First-principles data

Crystal & Case & Method & Remark & Result \\
\hline
SiO$_{2}$(101) (α-cristobalite, OSiMe3: 2.4 nm⁻², OH: 2.4 nm⁻²) & surface C atom (bonded to 3 H, and to F of the adsorbate; 0.9 Å below the adsorbate-free surface's top heavy atom) beside reacted F2 (split into F (on Si) and CH3F (with CH3 from the slab, with no bond to the surface)), areal coverage of 0.61 per square nanometer & PBEsol ΔSCF on r²SCAN+rVV10 geometries & its lab check passed, but had no case like this; one of several forms of this termination; other products may be lower & C 1s binding energy (referenced to the vacuum level of the adsorbate-free surface, calibrated to one measured line) 291.99 eV \\
bare Ru(0001) surface & C atom (in C6H7; bonded to H and 2 C, and to Ru of the surface; one of 4 alike) of reacted Pt(MeCp)Me3 (split into C2H6Pt (on Ru), C6H7 (on Ru) and CH3 (on Ru)), areal coverage of 0.99 per square nanometer & RPBE ΔSCF on r²SCAN+rVV10 geometries & its lab check passed, but had no case like this; other products may be lower & E$_{B}$(C 1s) (E$_{F}$ = 0, calibrated to one experimental line) 284.03 eV \\